MACE-MPA-0 (machine-learned potential) gives CuAg (space group P21/m, monoclinic) (remark: doubtful) an E_f of 0.1 eV atom⁻¹.